Calculated properties

crystal & system & method & remark & I$_{IR}$ per cell (E ⊥ surface) [km/mol] \\
\hline
α-cristobalite SiO$_2$(101) surface with 4.9 NH$_2$/nm² & band of the antisymmetric N-H stretch of weakly hydrogen-bonded NH2 bonded to Hf and Si (one mode per cell) at the reacting site after the step N-H* + HfCl4 → N-HfCl3* + HCl, in-plane cell area of 1.6 nm² & rev-vdW-DF2 & not checked against measurements; one of several forms of this termination; the product may have lower forms & 8.1 \\
dimerized Si(100) slab (2×1 reconstruction, one terminal H per dimer atom) & band of the O-C stretch of CH3 bonded to O (mixed with the Si-O stretch of O bonded to C and Si; 2 modes per cell) at the reacting site after the step Si-H* + SiPh(OMe)3 → Si-SiPh(OMe)2* + MeOH, in-plane cell area of 1.2 nm² & r2SCAN+rVV10 & not checked against measurements; the product may have lower forms & 38 \\
β-Si3N4(0001) with 6.0 NH2 and 6.0 NH per nm² & band of the antisymmetric Hf-N stretch of NH2 bonded to Hf (2 modes per cell) at the reacting site after the step N-HfCl(NH2)2* + NH3 → N-Hf(NH2)3* + HCl (earlier: HfCl4 binds at N-H and loses Cl as HCl, then NH3 replaces the grafted group's Cl with NH2, releasing HCl (twice)), 1.5 nm² cell & r2SCAN+rVV10 & not checked against measurements; the product may have lower forms; less sure, as it couples to atoms that were held & 5.8 \\